Within r2SCAN + defect scattering theory, Si-site Rh in Si2 Ti1 in Fddd (with a the shortest axis and c the longest) (remark: not checked against measurements) is found to have a Δρ_0,avg/c in the dilute limit of 37.6 μΩ cm per at.%, a dρ_0,a/dc (c → 0) of 33.2 μΩ cm per at.%, a residual resistivity increase per at.% of defects along [010], dilute limit of 36.4 μΩ cm per at.% and a specific residual resistivity along the c axis (dilute limit) of 43.3 μΩ cm per at.%.
An O atom (neighbours Ga at 1.84 Å (which has 4 O), Zn at 1.89 Å (3 O), In at 2.09 Å (4 O); 2.82 Å from the defect) at an O vacancy (charge +2; the missing O was bonded to 1 In, 1 Ga and 1 Zn; nearest metals In at 2.3 Å, Zn at 2.4 Å, Ga at 2.7 Å, Zn at 2.9 Å and Zn at 3.5 Å) in low-density non-crystalline InGaZnO₄ (mass density 4.75 g/cm³) (1 eV broadening, energy scale calibrated to ZnO's measured peak) was studied in LAK with a full core hole on r2SCAN geometries (remark: not checked against measurements; a learned potential made the glass; includes a lasting rearrangement of the glass), where its maximum cross-section σ_max of the 1st of 3 O K-edge absorption peaks equals 1.14 Mb, its O K-edge XANES peak height (absolute cross section, 2nd of 3 peaks) equals 0.76 Mb and its O K-edge absorption cross section at the 3rd of 3 peaks equals 0.65 Mb.
the aqueous-phase reaction of F⁻ with SiH(OH)₂–OSiH₃ (HSQ cluster model) that breaks the Si–O bond (3 further explicit waters, etchant at 1 mol/L, associative path) was studied in PBE0-D3(BJ)/SMD//B3LYP-D4 (remark: this method missed its lab check), where its overall free-energy barrier ΔG‡ (25 °C, largest climb from the reactants or any earlier minimum) equals 51.6 kJ/mol and its common logarithm of the transition-state theory (TST) rate per bond per second in 1 molar etchant at 25 °C equals 3.7.
Within HSE06-D3//r2SCAN+rVV10, AsH₃ on a clean germanium (100) surface, p(2×2) reconstruction with asymmetric (buckled) dimers (coverage 0.78 per nm², reacted: split into AsH2 (on Ge) and H (on Ge), 1 As-H bond opened) (remark: the same calculation in r2SCAN+rVV10 missed its lab check; other products may be lower) is found to have a reaction energy for chemisorption from the gas, with reaction at the surface (negative = exothermic) of -1.62 eV.
Within rev-vdW-DF2, the reaction Ru(Me-amd)2* + O* → Ru(CH3NC(CH2)NCH3)(Me-amd)* + OH* on Ru(10-11) (Me-amd: N,N'-dimethylacetamidinate) (remark: a lower path, on which other bonds change too, may exist) is found to have a stretched C-H bond length in the TS geometry (bond breaking) of 1.43 Å, a transition-state H–O distance for the bond being formed of 1.21 Å, a ν‡ (magnitude of the imaginary frequency, fixed slab) of 1250 cm-1, a net atomic Bader charges summed over the adsorbate in the transition state of -1.30 e and a ZPE correction to the forward barrier of -0.15 eV.
a peroxide O-O bond arising from self-trapping of holes (net charge +2) in amorphous In-Ga-Zn-O with [In]:[Ga]:[Zn] = 1:3:2 was studied in HISS (remark: a learned potential made the glass; not checked against measurements, and a related check on crystals missed), where its inter-site SD of the +2/0 charge transition level (CTL) for sites at the top of the VB equals 0.19 eV and its standard deviation σ of the height of the (+2/0) defect transition level above the valence band edge, over sites at the VB top equals 0.20 eV.
A pair made of O-site F and Si-site As in α-quartz SiO₂ (charge 0, atom: As with 3 O at 1.75 to 1.79 Å, part of the defect) was studied in HSE06 ΔSCF on r2SCAN geometries (remark: such values missed their lab check), where its As 3d core-level shift with respect to As_Si in the +1 charge state equals -3.38 eV.
the gas-phase ion-pair formation e⁻ + YEtCl2 → YCl2⁻ + C2H5⁺ + e⁻ was studied in CCSD(T)//ωB97X-D3(BJ) (remark: not checked against measurements), where its thermodynamic threshold (T = 0 K) equals 9.27 eV.
LaPd2Ge2 in I4/mmm (r2SCAN structure) was studied in LAK + Boltzmann transport with a constant mean free path (remark: the same calculation in r2SCAN missed its lab check), where its ordinary low-field Hall coefficient R_H for B ∥ a at 295 K (negative for electrons) equals 1.88 ×10⁻¹⁰ m³/C, its ordinary Hall coefficient R_0 in the low-field limit (T = 295 K, H ∥ c, negative for electrons) equals -1.31 ×10⁻¹⁰ m³/C and its ordinary R_H at 295 K (low-field limit, directional average, negative if electron-like) equals 0.816 ×10⁻¹⁰ m³/C.
Within PBE0-D3(BJ) on r2SCAN+rVV10 geometries, the reaction Ta-O + H2O → Ta-OH + H-O of one molecule with one Ta-O bond in vitreous Ta₂O₅ (at one 2.05 Å bond picked as typical, with the attacked Ta bonded to 6 O, and the leaving O to 3 Ta at angles of 108° and 124° to the bond) (remark: not checked against measurements; a learned potential made the glass; other bonds change too; the search is unsure in glasses with a metal) is found to have an energy of the molecular precursor state relative to the gas-phase molecule plus the empty glass of 0.34 eV.
Within optB88-vdW//rev-vdW-DF2, H₂O adsorbed on the Si-terminated TaSi₂(101̄2) surface (remark: the same calculation in rev-vdW-DF2 missed its lab check) is found to have an adsorption energy E_ads (negative = bound) of -0.43 eV.
Within PBE0-D3(BJ)/SMD//B3LYP-D4, Si–Si hydrolysis of Si(SiH₃)F₂-SiH₃ (silicon cluster model, aqueous, HF-assisted) (3 further explicit waters, etchant at 1 mol/L, an alternative to the lowest path found, associative path) (remark: this method missed its lab check) is found to have an overall free-energy barrier ΔG‡ (25 °C, largest climb from the reactants or any earlier minimum) of 99.3 kJ/mol.
Within HSE06-D3(BJ)//r2SCAN+rVV10, the reaction Si-H* + BCl3 → Si-Cl* + BHCl2 on dimerized (100) face of Si₀.₅Ge₀.₅ (2×1 reconstruction, every dimer atom singly H-terminated) (1.22 nm² cell) (remark: r2SCAN+rVV10 missed its lab check on barriers; one random arrangement of the alloy) is found to have an activation energy from the adsorbed state of 0.53 eV and a transition-state energy referenced to the reactants at infinite separation of 0.14 eV.
gaseous CaF⁻ (singlet, anion of: calcium monofluoride) was studied in ωB97X-D3(BJ), where its zero-point energy correction equals 0.031 eV and its ω_e equals 496 cm-1.
wurtzite-type AlN with chromium substituted on 33.3% of the cation sites (stress-free, one quasi-random Al32Cr16N48 cell, uniform polarization reversal through the layered hexagonal structure) was studied in r2SCAN+rVV10 (remark: not checked against measurements; a structure has almost no gap, so the k-mesh may be too coarse; an electronic state is unsure), where its switching barrier E_b equals 49.1 meV per formula unit and its energy of the switched state relative to the initial state, with the dopant sites unchanged equals 2.5 meV per formula unit.
Within PBEsol ΔSCF on r2SCAN+rVV10 geometries, an F atom (in C4F4; bonded to C; F-C 1.35 Å; one of 2 alike) of reacted hexafluorobutadiene (split into C4F4 (on O and Zr) and 2 × F (on Zr)) on clean monoclinic ZrO₂(1̄11) surface (coverage 0.75 per nm²) (remark: not checked against measurements; other products may be lower) is found to have a ΔBE(F 1s) vs. F bonded to C at 1.35 Å in C₄F₆(g) of -1.61 eV.
N occupying the oxygen site in amorphous 1:4:1 In-Ga-Zn oxide (mean over sites) was studied in HSE06 (relaxed in HSE06) (remark: a learned potential made the glass; not checked against measurements, and a related check on crystals missed), where its (+/0) level's depth below the conduction band minimum equals 1.10 eV, its (0/−) level's depth below the conduction band minimum equals 1.10 eV, its (+/−) level relative to the valence band maximum equals 1.91 eV, its (+/0) level relative to the valence band maximum equals 1.91 eV and its (0/−) level relative to the valence band maximum equals 1.91 eV.
Within RPBE, N at an interstitial site in Al1 Rh1 in Pm3̄m (remark: not checked against measurements) is found to have a formation energy relative to the most stable N site in the extreme Rh-rich limit, where a native defect has zero formation energy of 0.57 eV, a formation energy relative to the most stable N site in the extreme Al-rich limit, where a native defect has zero formation energy of 2.08 eV and a formation energy relative to the most stable N site, at the midpoint of the chemical potential range of 1.33 eV.
the gas-phase reaction Ti(iPr)4 → TiH(iPr)3 + propene was studied in ωB97M(2)//PBE0-D3(BJ) (remark: not checked against measurements; the saddle lies below the separated products), where its enthalpy of activation, ΔH‡, at T = 298 K for one step equals 114.4 kJ/mol.
the 180° domain wall on (10-10) in wurtzite AlN (the zigzag inversion boundary IDB*, at -3% biaxial strain across the polar axis) was studied in r2SCAN+rVV10, where its mean Al bond length inside a domain equals 1.861 Å, its average bond length of Al at the domain wall equals 1.851 Å and its d_mean(Al) at the domain-wall-motion transition state equals 1.843 Å.
A Ga atom (bonded to 4 O; 1.87 Å from the defect) at an O vacancy (charge +2; the missing O was bonded to 1 In and 2 Ga; nearest metals Ga at 1.9 Å, In at 2.5 Å, Ga at 2.7 Å, In at 3.4 Å and Ga at 3.5 Å) in amorphous In-Ga oxide (In:Ga = 1:1) was studied in HSE06 on r2SCAN geometries (remark: such values missed their lab check; a learned potential made the glass; includes a lasting rearrangement of the glass), where its ⁷¹Ga quadrupole coupling C_Q (eQV_zz/h) equals 16.6 MHz.
Within PBEsol on r2SCAN geometries, the stacking fault (3,3) on (0001) in SiC in P63mc (4H polytype, Zhdanov numbers counted towards the Si face) is found to have an electron potential-energy step across the fault, towards the cation face of -0.123 eV.
Within r2SCAN meta-GGA, H_i defect in amorphous In-Ga-Zn oxide, cation ratio In:Ga:Zn = 1:1:2 (charge -1, as a hydroxyl whose O is bonded to Zn at 1.91 Å, Zn at 2.05 Å, with the next O 2.62 Å from H) (remark: a learned potential made the glass; this method's wavenumbers just missed their lab check) is found to have an O-H stretching vibration wavenumber without anharmonic correction of 3741 cm-1, an O-H bond length of 0.966 Å and a Bader net charge on hydrogen of 0.58 e.
Within ωB97M-V//ωB97X-D3(BJ), dissociative electron attachment to gas-phase MoO₂ClBr yielding MoO₂Br⁻ + Cl (remark: not checked against measurements; a ground state's spin is unsure) is found to have a thermodynamic threshold (T = 0 K) of 1.44 eV.